Computed values

We ran DFT (r2SCAN) on a neutral O monovacancy (next to 2 Nb) in Ba<sub>3</sub>Nb<sub>2</sub>O<sub>9</sub>Ti [No. 164] (periodic cell with 30 atoms) and found that its average outward displacement of the defect's nearest neighbors is 0.042 Å and its largest atomic shift in the host crystal is 0.042 Å.
We ran DFT (r2SCAN) on neutral H in an interstitial position in CdS<sub>6</sub>Zn<sub>5</sub> [No. 146] (periodic cell with 24 atoms) and found that its total spin magnetic moment of the cell is 1 μB and its largest local magnetic moment (spin contribution) is 0.171 μB.
When the In<sub>2</sub>S(10-10) surface [No. 157] (5.7 Å thick film) is calculated with DFT (PBEsol), the electron affinity is 3.74 eV.
When the BrTl(10-10) surface [No. 194] (11.6 Å thick film) is calculated with TASK, the electron affinity is 1.01 eV.
When the AsBaPd(11-20) surface [No. 187] (8.6 Å thick film) is calculated with hybrid DFT (HSE06), the DOS near E<sub>F</sub> (about ±0.2 eV) is 0.354 states/eV per atom.
When a substitutional Y impurity in Au (substitution level 1/27) is calculated with DFT (r2SCAN), the DOS near E<sub>F</sub> (about ±0.4 eV) is 0.314 states/eV per atom.
We ran vdW-DF3-opt1 on the (110) surface of RuPt [P4/mmm] (11.4 Å film) and found that its surface energy per unit area is 2.83 J/m^2.
We ran DFT (LDA) on the CoIr(11-20) surface [No. 187] (5.3 Å thick film) and found that its electron work function is 5.27 eV.
We ran mTASK on a neutral Pd-on-Sc antisite in Cr<sub>2</sub>Pd<sub>9</sub>Sc [No. 123] (periodic cell with 48 atoms) (remark: not the ground state; doubtful) and found that its total spin magnetic moment of the cell is 28.64 μB.
We ran vdW-DF3-opt2 on the In<sub>3</sub>La<sub>3</sub>Pt<sub>2</sub>Rh(10-10) surface [No. 189] (19.9 Å thick film) and found that its computed energy gap is 0.00 eV.
When the CrMoN<sub>4</sub>Ti<sub>2</sub>(11-20) surface [No. 156] (4.2 Å thick film) is calculated with MACE-MPA-0 (machine-learned potential), the surface energy per unit area is 2.10 J/m^2.
We ran HSE12s+SOC on the (11-20) surface of GaBNP [P3m1] (4.8 Å film) and found that its computed energy gap is 2.07 eV.
We ran hybrid DFT (HSE06) on the BaGePd<sub>2</sub>(11-20) surface [No. 166] (8.7 Å thick film) and found that its DOS near E<sub>F</sub> (about ±0.2 eV) is 0.585 states/eV per atom.
We ran r²SCAN+D3(BJ) on a neutral Se monovacancy in S<sub>2</sub>Se<sub>2</sub>SnTa [No. 164] (periodic cell with 24 atoms) and found that its average outward displacement of the defect's nearest neighbors is 0.398 Å and its largest atomic shift in the host crystal is 0.448 Å.
When Au2Ag7 [P-31m] is calculated with DFT (r2SCAN), the bulk modulus B<sub>0</sub> is 114 GPa.
When AgHfZn [No. 107] is calculated with DFT (PBEsol), the unit-cell edge length a is 3.052 Å and the c is 10.97 Å.
When the Co<sub>2</sub>YZn(11-20) surface [No. 160] (8.0 Å thick film) is calculated with hybrid DFT (HSE06), the DOS near E<sub>F</sub> (about ±0.2 eV) is 0.323 states/eV per atom, the degree of spin polarisation around E<sub>F</sub> is 32.42 % and the largest local magnetic moment (spin contribution) is 1.980 μB.
We ran PET-MAD-S 1.6 (machine-learned potential) on HNTi [No. 129] and found that its mean atomic volume is 9.6 A^3/atom.
When a neutral B vacancy in Ru2NiB2 [P4/mbm] (40-atom cell) is calculated with DFT (LDA), the DOS near E<sub>F</sub> (about ±0.4 eV) is 0.654 states/eV per atom.
We ran DFT (PBEsol) on S substituting for O (6-fold site) in BaLaFeNbO6 [I-4] (1 in 24) and found that its ΔE<sub>sub</sub> is 3.41 eV.
When a neutral P monovacancy in α-GeO<sub>8</sub>P<sub>2</sub>Sr (periodic cell with 48 atoms) is calculated with DFT (PBEsol), the computed widest band gap in the vicinity of the Fermi level is 2.737 eV and the computed energy of the lowest unoccupied state relative to the highest occupied state is 0.414 eV.
We ran HISS on a (100) film of BaTiNiAs2 (about 12 Å thick, with Ta for the outermost Ti) (remark: doubtful: this k-mesh is coarse for a metal) and found that its electron work function is 3.65 eV.
We ran hybrid DFT (HSE06) on the (100) surface of In3Al2AsSb4 [I-4m2] (4.5 Å film) and found that its computed energy gap is 1.21 eV.
When the H<sub>2</sub>O<sub>5</sub>V<sub>2</sub>(100) surface [No. 12] (6.0 Å thick film) is calculated with GAM (remark: doubtful: it includes the strain energy of another functional's geometry), the surface energy per unit area is 0.17 J/m^2.